Simulation summary

Formula; Space group; Method; Calculated band gap [eV]; experiment
A15 W3Si; Pm-3n; r2SCAN meta-GGA; 0.00; band gap = 0 eV (A15, a metal, no gap)
Ti2MnO6; Pbcn; HSE06 hybrid DFT; 2.94; -
Na2B5C2N3; C2221; HSE06 hybrid DFT; 1.90; -
PtBeBr6; P-1; r2SCAN meta-GGA; 1.32; -